DFT results

the aqueous conversion of [Ge(H2PO4)(H2O)3]⁺ (seesaw, singlet, ligand bound by 1 phosphoryl O, protonated at phosphoryl O ×2) to [Ge(H3PO4)(OH)(H2O)]⁺ (trigonal pyramidal, singlet, ligand bound by 1 phosphoryl O, protonated at phosphoryl O ×3), balanced by liquid water; ligand, in any protonation state: phosphate
functional: r²SCAN-D4/SMD//B3LYP-D4 with no outer waters
remark: not checked against measurements
Gibbs energy change under standard-state conditions at 25 °C: -5.9 kJ/mol